We ran HSE06-D3(BJ)//r2SCAN+rVV10 on the reaction Si-H* + MoCl5 → Si-Cl* + MoHCl4 at a full inhibitor layer of (dimethylamino)trimethylsilane (bound by SiMe3(NMe2) + H* → SiC3H9* + C2H7N; 3.4 per nm²), less one molecule per cell, on Si(100)-(2×1):OH,H (one pair per dimer, OH confined to one side of the dimer row) (1.18 nm² cell) (remark: not checked against measurements; an electron may have moved between the precursor and the surface; an unconfirmed saddle; its electronic state is in doubt) and found that its activation energy from the adsorbed state is 1.49 eV.
We ran transition-state theory on ωB97M-V//r2SCAN+rVV10 on the reaction O-H* + Si(OH)(OtBu)3 → O-Si(OH)(OtBu)2* + tBuOH (Si(OH)(OtBu)3 = tris(tert-butoxy)(hydroxy)silane) at a full inhibitor layer of (dimethylamino)trimethylsilane (bound by SiMe3(NMe2) + H* → SiC3H9* + C2H7N; 0.7 per nm²) on methylated amorphous SiO2 (a model of SiOCH), with 2.8 Si-CH3 and 1.4 OH per nm² (1.45 nm² cell, gas at 10 Pa) (remark: not checked against measurements; one patch of a glass that a learned potential made; the slab may have a lower form; with estimated vibrations) and found that its base-10 logarithm of the per-site net rate in s⁻¹ at 150 °C, assuming no competing reactions is -16.5, its base-10 logarithm of the per-site net rate in s⁻¹ at 250 °C, assuming no competing reactions is -14.1 and its base-10 logarithm of the per-site net rate in s⁻¹ at 350 °C, assuming no competing reactions is -12.5.